Simulation summary

With phonons alone in PBEsol, at 300 K, we obtain for Li3In in P4/mmm a mean free path of electrons at 300 K of 7.1 nm.